Simulation summary

## Ga2S3 (R-3m)
GW (G0W0@r²SCAN) results
calculated Eg (direct): 1.57 eV
quasiparticle weight at the valence band maximum: 0.75
Z(CBM): 0.78
calculated band gap with SOC: 1.15 eV
calculated smallest direct gap including spin–orbit coupling (SOC): 1.57 eV
measured: Ga2S3 (Cc): band gap 2.8 eV; Ga2S3 (α, monoclinic, Cc): optical gap 3.44 eV

## Cu4Ti7S16 (R3m, #160)
HSE results
calculated Eg (direct): 0.50 eV
calculated band gap with SOC: 0.39 eV
calculated smallest direct gap including spin–orbit coupling (SOC): 0.48 eV